Simulation summary

compound & symmetry & system & functional & remark & result \\
\hline
ordered Cd0.75Hg0.25S0.5Se0.5 & R3m, #160 & - & PET-OMat-S (machine-learned potential) & - & G_H 16.01 GPa; VRH-averaged elastic modulus E 43.19 GPa; elastic stiffness constant C11 73.94 GPa; elastic stiffness constant C12 36.41 GPa; elastic stiffness constant C13 32.04 GPa; elastic stiffness constant C33 78.77 GPa \\
Zn2PN3 & Cmc21, #36 & -1% uniaxial deformation along [100] & PBEsol & without LO-TO splitting & highest phonon wavenumber at q = 0 (without LO–TO splitting) 979 1/cm \\